DFT results

formula	case	method	remark	O 1s XPS binding energy shift (initial-state approximation) referenced to the mean of all O sites in the defect-free film [eV]	O 1s binding energy shift without final-state effects, relative to the same atom in the absence of the defect [eV]
InGaZnO4 with an amorphous structure	O atom (bonded to 1 In, 1 Ga and 1 Zn; 3.54 Å from the defect) at an O vacancy (charge 0; the missing O was bonded to 2 In and 1 Ga; nearest metals In at 1.9 Å, In at 1.9 Å, Ga at 3.0 Å, In at 3.1 Å and Ga at 3.5 Å)	DFT-r2SCAN	not checked against measurements; a learned potential made the glass; with the core hole its sign may differ	-0.10	0.14